wurtzite gallium(III) nitride, substitutional calcium impurity at the gallium site next to a substitutional tin impurity at the gallium site (Ca_Ga–Sn_Ga), charge +1, spin 1/2, about C1 symmetry, nucleus: Ga with 4 N at 1.92 to 1.96 Å, 1.96 Å from the atom with the most spin by DD-PBE0 on HSE06 geometries (remark: the isotropic part lacks core polarization) -> ⁶⁹Ga isotropic hyperfine coupling -91.5 MHz, ⁶⁹Ga anisotropic hyperfine parameter b (A∥ = a + 2b) 1.75 MHz